Computed values

1. Si-doped Σ13 (510)[001] symmetric tilt grain boundary in bcc W, 1 solute atom per 0.77 nm²: DFT (r2SCAN) (remark: not checked against measurements) solute segregation energy at the fracture surface, lowest-energy site of both surfaces, relative to a substitutional site in bulk W (negative means attraction to the surface) -2.94 eV